MoCo2NiAl2 (I4mm) by LDA (remark: doubtful: it includes the strain energy of another functional's geometry) → energy of mixing from MoNi3Al2 and MoCo3Al2 in the P4/mmm structure 12.97 meV/atom